First-principles data

[r²SCAN+rVV10] 3R-tantalum carbosulfide in R-3m: dip position in the reflection spectrum = 630 nm, dip reflectance = 22 %
[r2SCAN meta-GGA] PtRhF6 in P-1: electron effective mass along an axis tilted 9 degrees from [10−1] = 2.3 mₑ, me* at 11° from the (010) plane normal = 17 mₑ, electron effective mass along an axis tilted 7 degrees from [101] = 29 mₑ
[r2SCAN meta-GGA] AlScY2O in P4/mmm: CIE 1976 lightness = 81, a* (CIELAB colour) = -2, yellowness (b*) = 7, CIELAB chroma = 8
[r²SCAN+rVV10] Np3MnK4S8 in R-3m: net spin moment = 0.38 μ_B/atom
[r2SCAN meta-GGA] sulvanite Cu3NbSe4 in P-43m: principal EFG component Vzz at the Cu site = -1.47 ×10²¹ V/m², copper electric field gradient (EFG) asymmetry parameter = 0.00, magnitude of CQ(Cu) = 7.83 MHz, frequency of the uppermost Cu NQR line = 3.91 MHz, principal EFG component Vzz at the Nb site = 0.00 ×10²¹ V/m², principal EFG component Vzz at the Se site = -7.36 ×10²¹ V/m²
[r2SCAN meta-GGA] Pd4NiLa2Sb3 in P-4m2: Pd 4d PDOS per atom integrated over occupied states = 9.3, centre of gravity of the occupied Pd 4d states with respect to the Fermi energy = -3.40 eV, Sb 5s PDOS per atom integrated over occupied states = 1.5, centre of gravity of the occupied Sb 5s states with respect to the Fermi energy = -10.09 eV, Sb 5p PDOS per atom integrated over occupied states = 3.5, centre of gravity of the occupied Sb 5p states with respect to the Fermi energy = -3.45 eV
[r2SCAN meta-GGA] Al5Mg7Ba in Imm2: formation energy per atom = -0.09 eV per atom
[r2SCAN meta-GGA] ordered Hf0.5Zr0.5NbGe in I4mm: optical absorption per unit volume of a small spherical particle in water between 400 and 700 nm = 13 μm²/μm³, optical absorption per unit volume of a small spherical particle in water between 700 and 1350 nm = 4.8 μm²/μm³
[r2SCAN meta-GGA] Cd2OS in P3m1: DOS at the Fermi level = 0.010 per eV per atom
[r2SCAN meta-GGA] Nb3Ta2Ti3 in Immm: volume scaling exponent of the magnetic moment = 6.45, inverse volume compressibility = 128 GPa
[r2SCAN meta-GGA] FeSc2 in P-1: average volume per atom = 19.8 Å3/atom
[r2SCAN meta-GGA] Ga6IrCoBa2 in R-3m: shear modulus = 34.1 GPa, elastic modulus = 89.8 GPa, Poisson's ratio = 0.32, mass density = 7.33 g/cm³, inverse volume compressibility = 81.0 GPa, A^U = 2.8
[r2SCAN meta-GGA] ZnCo3Sc2 in P6_3/mmc: width of the hyperbolic region = 0.00 eV, interband ε2 averaged over 800–2500 nm = 38
[r²SCAN+U shifted to the HSE06 gap] WFeO3F2 in Cmcm: long-wavelength limit of the optical refractive index n∞ = 1.95, electronic contribution to the dielectric constant = 3.81, index of refraction at 589 nm = 2.01, long-wavelength birefringence = 0.089, optical birefringence at 589 nm = 0.102, photon energy hν at the 1 per micron onset of direct absorption = 3.37 eV
[r2SCAN meta-GGA] IrMnCuO6 in P-1, 193Ir nuclear gamma resonance (NGR) spectrum: Ir isomer shift δ (vs. Ir metal) = 0.68 mm/s
[r2SCAN meta-GGA] Al9Ir3Ba2 in Cmcm: interband ε2 at 0.5 eV = 30, interband ε2 at 0.75 eV = 19, interband ε2 at 1 eV = 16, interband ε2 at 1.25 eV = 18, interband ε2 at 1.5 eV = 18, interband ε2 at 2 eV = 18